Task: estimate the LDA (VWN) result for ScPdAs (F-43m).
Answer: calculated band gap 0.45 eV

Q: What does HISS give for orthorhombic Ca$_{2}$RhAgGa (Imm2) (on the lattice of Ca2RhCuGa)?
A: The calculated band gap is 0.00 eV.